| formula | space group | method | magnetization M [μB per atom] |
|---|---|---|---|
| CsHf₄Ge₄Te₄ | Cmmm, #65 | r²SCAN+rVV10 | 0.00 |